Q: What does DFT-HSE06 give for BaMg3Te4 [Pm-3m, cubic]?
A: The theoretical band gap is 0.50 eV.

Q: What does DFT (LDA) give for Ca2CdTe3 [P-3m1, trigonal]?
A: The energy of formation is -1.17 eV per atom.

Task: estimate the DFT-r2SCAN result for GaAl3N3As [Pm, monoclinic] (uniaxial strain ε = +1.6% along [100]) (remark: without LO-TO splitting).
Answer: top optical phonon 713 cm⁻¹

Task: estimate the DFT-r2SCAN result for YZr4O9 [P1, triclinic] (at p = 7.5 GPa) (remark: without LO-TO splitting).
Answer: top optical phonon 684 cm⁻¹

Task: estimate the DFT-HSE06 result for Cd6SSeTe4 [P3m1].
Answer: theoretical band gap 0.00 eV

Task: estimate the DFT-PBEsol result for YSc2InN4 [Pmmm, orthorhombic].
Answer: bulk modulus 191 GPa

Task: estimate the PET-OMat-S (machine-learned potential) result for Ga2Al2PSb3 [Cm, monoclinic].
Answer: bulk modulus 52 GPa

Task: estimate the optB88-vdW result for Zn3InAlSe5S [R3, rhombohedral].
Answer: volume 24.8 Å³ per atom

Task: estimate the DFT-HSE06 result for CaZnCu [P4/nmm, tetragonal].
Answer: density of states within about 0.2 eV of the Fermi level 0.462 states/eV per atom

Task: estimate the DFT-PBEsol result for Rh2NiAl [P4/mmm, tetragonal].
Answer: energy of formation -0.52 eV per atom

Task: estimate the SevenNet-l3i5 (machine-learned potential) result for CaAuAs [P6_3mc, hexagonal] (remark: without LO-TO splitting).
Answer: top optical phonon 163 cm⁻¹

Task: estimate the DFT-PBEsol result for V2In [I4/mmm, tetragonal] (uniaxial strain ε = +3% along [001]).
Answer: resistivity at 300 K 17.1 μΩ cm